r2SCAN gives MgLaCd2 (R-3m, #166) (on the lattice of MgLaAg2) an average DOS within approximately ±0.2 eV of the Fermi level of 0.511 states/eV per atom, a mean Fermi speed of 5.659 10⁵ m/s, a Drude plasma energy ħω_p averaged over directions of 4.360 eV, an in-plane Drude plasma frequency of 4.206 eV, a ρ_0λ averaged over transport directions of 15.63 10⁻¹⁶ Ω m² and a basal-plane resistivity scaling figure of merit (ρ_0λ) of 17.65 10⁻¹⁶ Ω m².
HISS+SOC predicts that Ba2ZnO2BrCl (Cm, #8) has a transverse wave speed c_T in a polycrystalline solid of 1.938 km s⁻¹ and a Debye temperature (elastic) of 223.2 K.
PBEsol predicts that Cd3Zn4Se7 (R3) has a lowest optical phonon frequency at Γ (imaginary shown as negative) of 49.23 1/cm.
rVV10 predicts that 3R-MoSe2 (R3m) (-1% uniaxial strain along [11-20]) has an average volume per atom of 21.2 Å³ per atom.
TM gives Na2AgInSe2 (P-6m2) a formation enthalpy of -0.42 eV/atom.
r2SCAN+SOC predicts that LaYPd2 (Fm-3m) (on the lattice of LaYAg2) has an average DOS within approximately ±0.2 eV of the Fermi level of 0.683 states/eV per atom and a mean Fermi speed of 5.771 10⁵ m/s.
HSE06 gives La2Pb2S3OCl2 (Pm, #6) a calculated energy gap of 2.29 eV.
optB88-vdW gives Ba2Bi2O2Te3 (C2/m, #12) a calculated direct gap E_g,dir of 1.302 eV.
rev-vdW-DF2 gives HfZr2 (P6/mmm, #191) (-1.5% biaxial strain in the (0001) plane, other dimensions held) (remark: without LO-TO splitting) an ω_max(Γ) of 177 1/cm.
PET-OMat-S (machine-learned potential) predicts that Os3As2 (P-3m1) (+3% shear strain between [0001] and [11-20]) has a lowest optical phonon frequency at Γ (imaginary shown as negative) of 74.34 1/cm.
PBEsol gives SrAu2Al3 (P6/mmm, #191) an average volume per atom of 19.6 Å³ per atom.
HSE06 gives Rh2In3 (P-3m1, #164) an average volume per atom of 19.1 Å³ per atom.